Within r²SCAN, the scandium iridium hydride ScIrH (space group P4/mmm, #123) (element: H) is found to have a mean binding energy of the H of 0.10 eV per atom, a swelling with the H, against the emptied crystal of 8.3 %, an energy above rivals with all the H removed of -122 meV per atom, a size of the swelling with its H of 8.3 % and a mean binding energy of H of 0.10 eV.

La4Al5Si3H4 (space group Pmm2, #25) (element: H) was studied in r²SCAN, where its mean binding energy of the H equals 0.16 eV per atom, its swelling with the H, against the emptied crystal equals 0.0 %, its energy above rivals with all the H removed equals 3 meV per atom, its size of the swelling with its H equals 0.0 % and its mean binding energy of H equals 0.16 eV.